According to r2SCAN, an upper bound, Mg2Zr5O12 (P1) has a ferroelectric double-well depth of 136.0 meV/atom and a polarization switching barrier of 136.0 meV/atom.

At the r2SCAN, an upper bound level, BaBi2O4 (C2/m) shows a ferroelectric double-well depth of 0.0 meV/atom and a polarization switching barrier of 0.0 meV/atom.